DFT results

compound & space group & system & functional & remark & result \\
\hline
p(2×2) buckled-dimer reconstruction of clean Si(100) & - & etch step PF3(g) → F (on 1 Si) + PF2 (on 1 Si) (PF3 breaking its P-F bond), A$_{cell}$ = 1.18 nm² & rev-vdW-DF2//r²SCAN+rVV10 & not checked against measurements; a higher saddle may lie on the way & activation barrier (from the adsorbed state) 0.41 eV; transition-state energy (relative to the separated reactants) -0.31 eV; reverse barrier 1.34 eV \\
aqueous cleavage of the Si-O bond of SiF3-OSi(CH3)3 (a cluster model of a silylated oxide or low-k film) by F⁻ & - & associative pathway, 3 additional explicit waters, etchant concentration 1 mol/L & PBE0-D3(BJ)/SMD//B3LYP-D4 & this method missed its lab check & Gibbs energy barrier at 25 °C (largest rise from the reactants or any minimum reached first) 46.0 kJ/mol; log10 of the Eyring rate per bond in s⁻¹ (25 °C, 1 mol/L of etchant) 4.7 \\
tetragonal lead titanate & P4mm & As substituting for Ti, using elemental reference phases for the atomic chemical potentials & HSE & a hybrid suits this metal reservoir poorly; not checked against measurements & formation energy with Fermi level in mid gap 6.70 eV; most stable charge with Fermi level in mid gap 1 e; formation energy with Fermi level at valence band top (charge +1) 5.13 eV; formation energy with Fermi level at valence band top (charge -1) 8.85 eV \\
densified vitreous SiO$_{2}$ & - & one CO2 molecule, single-cell bottleneck in a ring containing 9 silicon and 9 oxygen atoms, center-to-nearest-atom distance 1.95 Å in the pristine glass, closest approach 2.35 Å between C and O & PBE0-D3(BJ) on r²SCAN+rVV10 geometries & not checked against measurements; the glass is a bond-switching model & barrier to permeation (highest point of the easiest path through the glass, relative to the free gas) 1.43 eV; barrier to diffusion (highest point of the easiest path through the glass, relative to the lowest site) 1.59 eV \\
amorphous multicomponent oxide with In, Ga and Zn cations in a mole ratio of 2:1:1 & - & O atom (bonded to 2 In, 1 Ga and 1 Zn; 3.97 Å from the defect) at an O vacancy holding one H (charge -1; as H on metal; the missing O was bonded to 1 In and 2 Ga; nearest metals Ga at 1.9 Å, In at 2.0 Å, Ga at 2.7 Å, Zn at 3.1 Å and Zn at 3.3 Å) & r²SCAN & such values missed their lab check; a learned potential made the glass; it may ionize in a larger cell; metals trap two of the electrons, and in HSE06 such forms are almost never as stable as charge +1 & quadrupole coupling C_Q of ¹⁷O 1.80 MHz; field-gradient asymmetry η 0.09 \\
InGaZnO$_{4}$ with an amorphous structure & - & O atom (bonded to 2 Ga and 1 Zn; 3.29 Å from the defect) at an O vacancy holding one H (charge -1; as H on metal; the missing O was bonded to 2 Ga and 1 Zn; nearest metals Ga at 1.9 Å, Zn at 2.5 Å, Ga at 2.9 Å, Ga at 3.1 Å and In at 3.6 Å) & r²SCAN & not checked against measurements; a learned potential made the glass; metals trap two of the electrons, and in HSE06 such forms are almost never as stable as charge +1; includes a lasting rearrangement of the glass; without the cell's charged background, about 0.2 eV higher per unit of positive charge; with the core hole its sign may differ & initial-state O 1s binding-energy shift (relative to its element's mean in the defect-free film) 0.07 eV; initial-state O 1s binding-energy shift (relative to the same atom without the defect) 0.04 eV \\
bare bixbyite-type In$_{2}$O$_{3}$(111) & - & reaction In(dmae)2* + Hdmae(g) → In(dmae)3* + H* (on O) (dmae = 2-dimethylaminoethoxide) at a top In atom (originally bonded to 5 O), 1.78 nm² slab cell & rev-vdW-DF2//r²SCAN+rVV10 & not checked against measurements; a state may be metastable; crowded by its periodic images; the last uptake includes an O atom's return to its site & reaction energy of the ligand's uptake -0.61 eV \\
hydroxylated monoclinic HfO2(001), with 7.6 bridging OH per nm² & - & reaction O-H* + O-HfCl3* → (O)2HfCl2* + HCl (later ligand exchange; following O-H* + HfCl4 → O-HfCl3* + HCl; the grafted Hf is bonded to two O and one OH of the surface; one surface proton has also moved), 1.06 nm² cell & HSE06-D3(BJ)//r²SCAN+rVV10 & not checked against measurements; may be largely strain & reaction energy (to the separated products) 1.88 eV; reaction energy (to the adsorbed products, before desorption) 1.40 eV; desorption energy of the gaseous product 0.48 eV \\
α-Al2O3 & R-3c & interstitial Na & r²SCAN with HSE06 band edges & a lower state may be missing; a further charge may be stable & highest stable charge 1 e; lowest stable charge 0.00 e \\
amorphous multicomponent oxide with In, Ga and Zn cations in a mole ratio of 1:1:2 & - & Zn atom (neighbours O at 2.01, 2.06, 2.06, 2.13 and 2.18 Å; nearest metal Ga at 2.99 Å), quenched sample no. 3, free of defects & r²SCAN & not checked against measurements; a learned potential made the glass & initial-state Zn 1s binding-energy shift (relative to its element's mean in the defect-free film) 0.12 eV \\
amorphous multicomponent oxide with In, Ga and Zn cations in a mole ratio of 1:3:2 & - & O atom (neighbours Ga at 1.85 Å (which has 4 O), Zn at 1.99 Å (4 O), In at 2.10 Å (5 O); 2.66 Å from the defect) at an O vacancy (charge 0; the missing O was bonded to 1 In, 1 Ga and 2 Zn; nearest metals Ga at 1.5 Å, Zn at 1.5 Å, Zn at 2.3 Å, In at 2.7 Å and Ga at 3.4 Å) & HSE06 ΔSCF on r²SCAN geometries & not checked against measurements; a learned potential made the glass & core-level O 1s binding-energy shift (relative to its element's mean in the defect-free film) -0.10 eV \\
Al(CH3CH(CH2)CH3)(N(CH3)2) adsorbed on Al-terminated γ-TiAl(110) & - & - & optB88-vdW//rev-vdW-DF2 & the same calculation in rev-vdW-DF2 missed its lab check & formation energy (against Al(s), CH4(g), NH3(g) and H2(g)) 1.98 eV \\
a 3-atom Ag cluster on Ru(0001), with a full layer of H in fcc hollows & - & lowest form found, unreacted with the surface & r²SCAN+rVV10 & this method missed its lab check & binding energy per atom against isolated adatoms (positive if bound) 0.30 eV; energy to detach one atom as an isolated adatom 0.69 eV; energy per atom relative to the bulk metal 0.87 eV; binding energy per atom against free atoms (positive if bound) 2.30 eV \\
amorphous In-Ga-Zn oxide (In:Ga:Zn = 2:3:1) & - & O atom (of a hydroxyl; neighbours Ga at 1.88 Å (which has 5 O), In at 2.21 Å (6 O); H at 0.971 Å; 0.97 Å from the defect) at interstitial H (charge +1; as a hydroxyl; nearest metals Ga at 2.4 Å, In at 2.4 Å, Zn at 2.5 Å, Ga at 2.6 Å and Ga at 2.9 Å) & r²SCAN & such values missed their lab check; a learned potential made the glass; the sign means little, as η is near 1 & quadrupole coupling C_Q of ¹⁷O 6.93 MHz; field-gradient asymmetry η 0.86 \\
amorphous multicomponent oxide with In, Ga and Zn cations in a mole ratio of 3:1:1 & - & In atom (bonded to 5 O; 2.67 Å from the defect) at an O vacancy holding one H (charge +1; as H on metal; the missing O was bonded to 3 In and 1 Ga; nearest metals Ga at 1.7 Å, In at 2.3 Å, In at 2.6 Å, In at 2.7 Å and In at 3.3 Å) & r²SCAN & not checked against measurements; a learned potential made the glass; without the cell's charged background, about 0.2 eV higher per unit of positive charge; with the core hole its sign may differ & initial-state In 1s binding-energy shift (relative to its element's mean in the defect-free film) 0.49 eV; initial-state In 1s binding-energy shift (relative to the same atom without the defect) 0.24 eV \\
product complex of the vapor-phase ligand redistribution NbF$_{5}$ + Al(CH$_{3}$)$_{3}$ → Nb(CH$_{3}$)F$_{4}$ + Al(CH$_{3}$)$_{2}$F & - & 2S+1 = 1 & ωB97X-D3(BJ) & - & entropy at 298 K and 1 bar relative to the separated reactants -172.0 J/(mol K); F-Al distance (additional bond between the two reactants) 1.84 Å; F-Al Mayer bond order (additional bond between the two reactants) 0.53; total Hirshfeld charge on the first reactant's atoms -0.07 e \\